Calculated properties

We ran r2SCAN meta-GGA on the (11$\bar{3}$) facet of AgAl$_3$As$_2$Te$_2$ (space group Cm) and found that its surface energy is 0.43 J/m2. When CuGeAsTe (space group R3m) is calculated with the bands' velocities (r²SCAN, with PBEsol's spin-orbit correction), the Drude plasma energy at the r2SCAN level, with any correction for the spin-orbit interaction is 2.40 eV. We ran r2SCAN meta-GGA on the (201) facet of alpha-BaZn$_2$As$_2$ (space group Pnma) and found that its surface energy is 0.65 J/m2. When MnIr$_2$ intermetallic (space group Cm) is calculated with phonons alone in PBEsol, with the spins held in order, at 300 K, the phonon-limited electron MFP at 300 K is 3.2 nm and the resistivity due to electron-phonon scattering at 300 K is 49.33 μΩ-cm. We ran phonons alone in r²SCAN, at 300 K on Zr6CoAs2 (space group P-62m) and found that its electron MFP at 300 K from r²SCAN is 2.9 nm. We ran r2SCAN meta-GGA on the (10$\bar{1}$0) facet of lead yttrium nitride PbY$_3$N$_2$ (space group P6$_3$/mmc) and found that its surface energy is 1.09 J/m2. When Sb3Se2 (space group R-3m) is calculated with r²SCAN, intrinsic part, bands filled at 300 K, the r2SCAN spin Hall conductivity with spin polarization parallel to the spin current is 5 ħ/e S/cm and the spin Hall conductivity σ$_{SH}$ from the r2SCAN meta-GGA is 92 ħ/e S/cm. When the silver zinc indium telluride AgZnInTe$_3$ (space group Cm) is calculated with HSE06 hybrid DFT, the largest principal value of the lattice thermal conductivity tensor at 300 K (HSE06, phonon BTE) is 3.28 W/mK and the increase in lattice thermal conductivity on isotopic purification at 300 K (HSE06) is 0.63 %. When the hafnium zirconium nitride Hf$_2$ZrN$_4$ (space group Pnma) is calculated with HSE06 hybrid DFT, the theoretical band-gap energy is 0.54 eV. When the zirconium chloride ZrCl$_2$ (space group P6$_3$/mmc) is calculated with PBEsol, with HSE06's band energies, the product of the electron mobility and the 3/2 power of the relative DOS effective mass is 270 cm2/V·s, the product of the hole mobility and the 3/2 power of the relative DOS effective mass is 900 cm2/V·s, the in-plane hole mobility (ab plane of a tetragonal, trigonal or hexagonal crystal) is 700 cm2/V·s, the mobility of electrons along the unique axis c of a uniaxial crystal is 71 cm2/V·s and the ambipolar charge-carrier mobility (μ$_{amb}$) is 142 cm2/V·s. We ran r2SCAN meta-GGA on the (332) facet of tantalum gallium silicide Ta$_4$GaSi (space group P4/mcc) and found that its surface energy is 2.70 J/m2. We ran HSE06 hybrid DFT on the strontium iodide SrI$_4$ (space group P$\bar{1}$) and found that its theoretical direct gap E$_g$^dir is 2.45 eV and its bandgap calculated with spin–orbit coupling (SOC) is 2.23 eV. When rhombohedral DyOF is calculated with a photodiode's simulation (drift-diffusion, with HSE06's gap and AMSET on r²SCAN's bands) (remark: for evenly absorbed light, since the calculation absorbs none), the photodiode 3 dB bandwidth is 1.89 GHz and the J$_{sat}$ is 998.8 A/cm². When hexagonal YGaO$_3$ (space group P6$_3$cm) is calculated with HSE06, with r²SCAN's spin-orbit correction, the theoretical energy gap of the photodiode's absorbing layer is 4.76 eV. We ran r2SCAN meta-GGA on the barium cadmium germanide Ba$_2$Cd$_6$Ge$_3$ (space group P$\bar{6}$2m) and found that its heat of formation is -0.37 eV per atom. When LiFeSiO4 (space group Pna21) is calculated with time-dependent r²SCAN, the energy of the dominant peak in the electron energy-loss spectrum from time-dependent DFT is 20.7 eV.